Computed values

Q: What does PBEsol give for rhombohedral Sb (R-3m) (+1.2% biaxial strain in the (0001) plane)?
A: The energy relative to the unstrained cell is 2.580 meV/atom and the mean in-plane stress, positive in tension is 1.150 GPa.

Q: What does PBE+D4 give for an atomically thin sheet of CaCl4Zn (under an in-plane biaxial strain of +3%)?
A: The energy relative to the unstrained cell is 9.139 meV/atom and the mean in-plane stress, positive in tension is 1.108 N/m.

Task: estimate the Tersoff (force field) result for zinc blende beryllium oxide ((111) in-plane biaxial strain of +1.6%).
Answer: energy relative to the unstrained cell 6.270 meV/atom and mean in-plane stress, positive in tension 8.233 GPa

Task: estimate the PET-OMat-S (machine-learned potential) result for Heusler Cu2InLa (-4.5% axial strain in the [111] direction).
Answer: energy relative to the unstrained cell 9.481 meV/atom and uniaxial stress, positive in tension -3.915 GPa

Task: estimate the MACE-MPA-0 (machine-learned potential) result for B8FeMo (C2/m) (-1.5% axial strain in the [010] direction).
Answer: energy relative to the unstrained cell 2.230 meV/atom and uniaxial stress, positive in tension -5.991 GPa

Task: estimate the PBE+D3 result for Ga2PAs (P3m1) (-3% biaxial strain in the (10-10) plane).
Answer: energy relative to the unstrained cell 20.73 meV/atom and mean in-plane stress, positive in tension -5.174 GPa

Q: What does SevenNet-0 (machine-learned potential) give for GeSi2Sn (P3m1) (biaxially strained by +2% in the (0001) plane, cell otherwise fixed)?
A: The energy relative to the unstrained cell is 7.942 meV/atom and the mean in-plane stress, positive in tension is 2.440 GPa.

Q: What does PET-OMat-S (machine-learned potential) give for Co3Ni2Si10 (C2/m) (+2% axial strain in the [001] direction)?
A: The energy relative to the unstrained cell is 2.418 meV/atom and the uniaxial stress, positive in tension is 2.899 GPa.

Q: What does MEAM (force field) give for NiPt7 (P2/m) ((001) in-plane biaxial strain of -1%)?
A: The energy relative to the unstrained cell is 3.351 meV/atom and the mean in-plane stress, positive in tension is -3.761 GPa.

Q: What does MACE-MPA-0 (machine-learned potential) give for AsCu2Mn2Sb (P4mm) (+2.4% axial strain in the [001] direction) (remark: not the ground state)?
A: The energy relative to the unstrained cell is 2.084 meV/atom and the uniaxial stress, positive in tension is 1.690 GPa.

Q: What does PBEsol give for GeS (germanium monosulfide) (R3m) (-1% axial strain in the [0001] direction)?
A: The energy relative to the unstrained cell is 0.340 meV/atom and the uniaxial stress, positive in tension is -0.461 GPa.

Q: What does PBEsol give for anhydrite (CaSO4) (Cmcm) (+0.8% uniaxial strain along [100])?
A: The energy relative to the unstrained cell is 0.149 meV/atom and the uniaxial stress, positive in tension is 0.916 GPa.

Q: What does SevenNet-l3i5 (machine-learned potential) give for Sr3Ir2O7 (Ccce) (+1% uniaxial strain along [100])?
A: The energy relative to the unstrained cell is 0.430 meV/atom and the uniaxial stress, positive in tension is 1.019 GPa.

Q: What does PET-OMat-S (machine-learned potential) give for FeNiPdPt (Pmmm) ((010) in-plane biaxial strain of -1.2%)?
A: The energy relative to the unstrained cell is 2.818 meV/atom and the mean in-plane stress, positive in tension is -2.743 GPa.

Q: What does vdW-DF-cx give for rock salt sodium fluoride (+1% axial strain in the [110] direction)?
A: The energy relative to the unstrained cell is 0.252 meV/atom and the uniaxial stress, positive in tension is 0.631 GPa.

Task: estimate the LDA result for In3P2Sb (I-4m2) ((110) in-plane biaxial strain of -0.5%) (remark: doubtful: it includes the strain energy of another functional's geometry).
Answer: energy relative to the unstrained cell -2.632 meV/atom

Q: What does PET-OMat-S+D3(BJ) (machine-learned potential) give for WS2 (tungsten disulfide) (P63/mmc) (+3% shear deformation between [11-20] and [0001])?
A: The energy relative to the unstrained cell is 0.649 meV/atom and the shear stress is 0.366 GPa.

Q: What does PBE+D3(BJ) give for LaLuO3 (lanthanum lutetium oxide) (P3m1) (+0.8% axial strain in the [0001] direction)?
A: The energy relative to the unstrained cell is 0.329 meV/atom and the uniaxial stress, positive in tension is 0.901 GPa.

Q: What does PBE give for Zr3PtS8 (R-3m) (-3% biaxial strain in the (11-20) plane, other dimensions held)?
A: The energy relative to the unstrained cell is 12.94 meV/atom and the mean in-plane stress, positive in tension is -3.146 GPa.

Task: estimate the MACE-MPA-0 (machine-learned potential) result for Al4Ti3W9 (C2) (biaxially strained by +1.6% in the (001) plane, cell otherwise fixed).
Answer: energy relative to the unstrained cell 13.42 meV/atom and mean in-plane stress, positive in tension 8.238 GPa

Task: estimate the PBE result for InN7Sc6 (Immm) (-4.5% axial strain in the [010] direction) (remark: doubtful).
Answer: energy relative to the unstrained cell 27.04 meV/atom

Task: estimate the PET-MAD-S 1.6 (machine-learned potential) result for L21 CuNi2Sn (uniaxial [111] strain of +2.4%, laterally clamped).
Answer: energy relative to the unstrained cell 5.650 meV/atom and uniaxial stress, positive in tension 5.522 GPa

Q: What does rigid-ion Morse (force field) give for MgO4SnZn (Imma) ((001) in-plane biaxial strain of +3%)?
A: The energy relative to the unstrained cell is 11.54 meV/atom and the mean in-plane stress, positive in tension is 5.226 GPa.

Q: What does r2SCAN give for Cd2HgS3 (Imm2) ((001) in-plane biaxial strain of -2.25%)?
A: The energy relative to the unstrained cell is 3.718 meV/atom and the mean in-plane stress, positive in tension is -1.053 GPa.